DFT results

Formula, Space group, Method, Result
triclinic LiZnHB2O5, P1, HSE, calculated minimum direct band gap 6.24 eV; volumetric mass density 2.85 g/cm^3; E_hull (compound itself excluded from the hull) 24 meV/atom
orthorhombic Cs2NiP2, Cmcm, GGA-PBE, calculated minimum direct band gap 0.77 eV
cubic Ba2SbBr, Fm-3m, HSE, calculated minimum direct band gap 1.93 eV
Cs2AgCuO2, Fmmm, HSE, calculated minimum direct band gap 2.58 eV
tetragonal Li2ZnGe2Si2, I-4, HSE, calculated minimum direct band gap 1.16 eV
rhombohedral KNa2Cu3P2, R-3m, HSEsol, calculated minimum direct band gap 1.36 eV; volumetric mass density 3.61 g/cm^3; E_hull (compound itself excluded from the hull) -28 meV/atom
orthorhombic Rb4BiAs3, C2221, HSE, calculated minimum direct band gap 1.21 eV
tetragonal PbSn5O6, P4mm, HSE, calculated minimum direct band gap 2.12 eV; volumetric mass density 6.60 g/cm^3; E_hull (compound itself excluded from the hull) 82 meV/atom